Calculated properties

* Si (Fd-3m), interstitial Si at the 90° Shockley partial, Burgers vector 1/6⟨112⟩, line along ⟨110⟩, glide plane (111), core structure: glide set, with the double-period reconstruction, one defect per 15.4 Å of line: r2SCAN (remark: this method missed its lab check) binding energy to the dislocation (positive if they attract, Fermi level at mid-gap, charge 0 at the core and +2 in the bulk) 2.04 eV, binding energy to the dislocation (positive if they attract, charge +1) 2.00 eV, binding energy to the dislocation (positive if they attract, charge 0) 2.16 eV, binding energy to the dislocation (positive if they attract, charge -1) 2.45 eV
* thermal ALD cycle Ru(CH2CHCHCH2)(CO)3/purge/O2/purge/CH3OH/purge for Ru growth on Ru(0001), doses: 10 Pa for 2 s then 100 Pa for 10 s then 100 Pa for 10 s, with 5 s purges: a mean-field microkinetic model on optB88-vdW//rev-vdW-DF2 (worse than guessing on published processes) (remark: this model missed its lab check; the precursor already loosens a ligand as it lands; the model has no sink for the precursor's carbon, so any that stays limits growth; self-limited growth, with solid C favoured) net Ru growth per cycle (200 °C) 0.37 atoms/nm²
* gaseous InBr3 in the saturated vapor over solid InBr3, layered C2/m structure, 2 f.u. per primitive cell: PBE0-D4//rev-vdW-DF2 (remark: the same calculation in rev-vdW-DF2 missed its lab check on differences between like compounds; melting and decomposition are ignored; the volume may be wrong, to judge by measurements) mole fraction (at the temperature where the vapor pressure is 1 Torr) 0.64
* the gas-phase reaction cyclo[CH2CHCHCH2CHCHCHCH] → cyclo[CHCHCHCHCHCHCHCH] + H2: transition-state theory on CCSD(T)//PBE0-D3(BJ) with Lindemann falloff (remark: the same calculation in ωB97M-V missed its lab check on main-group rates) log10 of the rate constant in s⁻¹ (300 °C, in 100 Pa of N2) -13.9
* amorphous In-Zn oxide (In:Zn = 1:3), Zn atom (bonded to 5 O; 3.76 Å from the defect) at an O vacancy (charge +2; the missing O was bonded to 1 In and 3 Zn; nearest metals Zn at 1.9 Å, In at 2.6 Å, Zn at 2.7 Å, Zn at 2.7 Å and Zn at 3.1 Å): r2SCAN (remark: such values missed their lab check; a learned potential made the glass) quadrupole coupling C_Q of ⁶⁷Zn 13.8 MHz, field-gradient asymmetry η 0.78
* amorphous oxide of Ga and Zn in the atomic ratio 2:1, O atom (neighbours Ga at 1.84 Å (which has 4 O), Ga at 1.86 Å (4 O), Ga at 2.03 Å (5 O); 2.8 Å from the defect) at interstitial H (charge -1; as H on metal; nearest metals Ga at 1.6 Å, Zn at 1.8 Å, Ga at 2.9 Å, Ga at 3.2 Å and Zn at 3.2 Å): r2SCAN (remark: not checked against measurements; a learned potential made the glass; usually not the lowest form at this charge; includes a lasting rearrangement of the glass; without the cell's charged background, about 0.2 eV higher per unit of positive charge; with the core hole its sign may differ) initial-state O 1s binding-energy shift (relative to its element's mean in the defect-free film) 0.18 eV, initial-state O 1s binding-energy shift (relative to the same atom without the defect) -0.46 eV
* interstitial H in a-InGaZnO4 cooled at a rate of 3 K ps⁻¹, total charge +1, hydroxyl with metal–O distances 2.02 Å (Zn), 2.16 Å (Ga), 2.32 Å (In), H lying 1.74 Å from the nearest other O: r2SCAN (remark: a learned potential made the glass; this method's wavenumbers just missed their lab check) harmonic O-H stretch wavenumber 3204 cm-1, O-H bond length 0.991 Å, Bader charge of H 0.61 e
* the reaction Mo(CH3C(CH2)(CH3)N)* → Mo* + CH3C(CH2)(CH3)N* on Mo(110): optB88-vdW//rev-vdW-DF2 (remark: the same calculation in rev-vdW-DF2 missed its lab check; an earlier saddle may be higher) activation barrier from the adsorbed reactant 0.25 eV